Simulation summary

| formula | space group | system | method | remark | result |
|---|---|---|---|---|---|
| Zr2WTi2C5 | #160 | neutral W vacancy defect, simulation box of 40 atoms | r²SCAN | - | DOS within ~0.4 eV of EF 0.222 states/eV per atom |
| Cu2AsO4 | #141 | substitutional Sn on the As site, 1 out of 4 | r2SCAN+D3(BJ) | - | DOS within ~0.4 eV of EF 0.279 states/eV per atom; spin polarization ratio near the Fermi energy -98.78 %; total spin moment ms of the cell 5.002 Bohr magnetons; maximum local spin moment 0.490 Bohr magnetons |
| La2Ir3RhGe4 | #115 | neutral Ir-on-Ge antisite defect (site 3 of 3), simulation box of 30 atoms | optB88-vdW | - | DOS within ~0.4 eV of EF 0.559 states/eV per atom |
| MoN | #194 | substitutional Ge on the Mo site (site 1 of 2), 1 out of 16 | vdW-DF3-opt1 | - | DOS within ~0.4 eV of EF 0.412 states/eV per atom |
| Ba4Ca5 | I4/mmm | La substituting for Ba, 1 in 12 | GGA-PBEsol | - | DOS within ~0.4 eV of EF 1.550 states/eV per atom |
| Y4SiSeS2 | P2/m | Lu substituting for Y (next to 3 S, 1 Se and 2 Si), 1 in 16 | GGA-PBEsol | - | DOS within ~0.4 eV of EF 0.323 states/eV per atom |
| Mn3FeIr12 | #229 | - | r²SCAN | - | DOS within ~0.4 eV of EF 0.924 states/eV per atom; spin polarization ratio near the Fermi energy 52.37 %; maximum local spin moment 3.120 Bohr magnetons |
| ordered Ga0.4Al0.6 | #166 | substitutional Sn on the Al site (next to 6 Al and 6 Ga), 1 out of 21 | r2SCAN+SOC | - | DOS within ~0.4 eV of EF 0.355 states/eV per atom |
| Mg2Ir5CuB2 | #127 | - | r²SCAN | doubtful | DOS within ~0.4 eV of EF 0.452 states/eV per atom |
| C15 YbFe2 | - | substitutional Zn on the Fe site, 1 out of 16 | GGA-PBEsol | doubtful; 4f moments left out | DOS within ~0.4 eV of EF 1.093 states/eV per atom; total spin moment ms of the cell 24.16 Bohr magnetons |
| ScPd2AgGa2 | #164 | - | HSE | - | DOS within ~0.4 eV of EF 0.343 states/eV per atom |
| FeAl2 | #227 | - | HISS | - | DOS within ~0.4 eV of EF 0.268 states/eV per atom |
| HfTa2Nb3N6 | #187 | - | N12 | - | DOS within ~0.4 eV of EF 0.235 states/eV per atom |
| Ti2Rh | #139 | - | mBEEF | - | DOS within ~0.4 eV of EF 0.570 states/eV per atom |
| Ca3Cu2O5 | #71 | neutral O self-interstitial, simulation box of 50 atoms | HSE | - | DOS within ~0.4 eV of EF 0.146 states/eV per atom |
| Hf3ZrCo2 | Pmc21 | - | HSE | - | DOS within ~0.4 eV of EF 0.536 states/eV per atom |
| Nb13Pd3 | #38 | - | HSE | - | DOS within ~0.4 eV of EF 0.683 states/eV per atom |
| CaYSc2Se4 | #10 | neutral Y-on-Ca antisite defect, simulation box of 32 atoms | r²SCAN | - | DOS within ~0.4 eV of EF 0.520 states/eV per atom |
| Au3Ag2In3 | #12 | substitutional Mg on the In site (next to 4 Ag and 6 Au), 1 out of 9 | r²SCAN | - | DOS within ~0.4 eV of EF 0.283 states/eV per atom |
| PtPd3Ni4Si8 | #6 | - | BEEF-vdW | - | DOS within ~0.4 eV of EF 0.275 states/eV per atom |
| Co5Se8 | I-4m2 | neutral H interstitial, 26-atom cell | HISS | - | DOS within ~0.4 eV of EF 0.234 states/eV per atom |
| TiMo2Al8 | #8 | substitutional Zr on the Ti site, 1 out of 5 | HSE | - | DOS within ~0.4 eV of EF 0.282 states/eV per atom |
| Ba2YHfO6 | Fm-3m | Mo substituting for Hf, 1 in 4 | r²SCAN | doubtful | DOS within ~0.4 eV of EF 0.554 states/eV per atom; total spin moment ms of the cell 1.966 Bohr magnetons |
| NiAu4Ag | P4/mmm | - | r2SCAN-L | - | DOS within ~0.4 eV of EF 0.674 states/eV per atom |
| IrIn3 | Pnma | - | HSEsol | - | DOS within ~0.4 eV of EF 0.302 states/eV per atom |
| Sr2ScZrO6 | #12 | substitutional F on the O site (3-fold site), 1 out of 18 | BEEF-vdW | - | DOS within ~0.4 eV of EF 0.745 states/eV per atom |
| Hf3Te2 | I4/mmm | I substituting for Te, 1 in 10 | BEEF-vdW | - | DOS within ~0.4 eV of EF 0.618 states/eV per atom |
| ordered Hf2In0.5Ga0.5 | #124 | - | HSE | - | DOS within ~0.4 eV of EF 0.755 states/eV per atom |
| VCl2I | #38 | substitutional Pb on the vanadium site, 1 out of 8 | r2SCAN+D3(BJ) | doubtful: the average over energy may be far from the value at the Fermi level itself, and can even change the other way | DOS within ~0.4 eV of EF 0.376 states/eV per atom |
| Pt3GaO8 | R-3m | - | LDA | - | DOS within ~0.4 eV of EF 0.588 states/eV per atom |
| Ba2Cu2S3O | Fmmm | - | HSE | - | DOS within ~0.4 eV of EF 0.254 states/eV per atom; GH 19.49 GPa; Hill-averaged Young's modulus 52.75 GPa; largest normal-mode wavenumber at the simulation cell's Brillouin-zone center 398.0 cm-1; ν_VRH 0.354; longitudinal wave velocity of the polycrystalline aggregate 4.233 km/s |
| Ni5AuIn2 | #139 | - | BEEF-vdW | - | DOS within ~0.4 eV of EF 1.034 states/eV per atom; spin polarization ratio near the Fermi energy -9.05 %; maximum local spin moment 0.122 Bohr magnetons |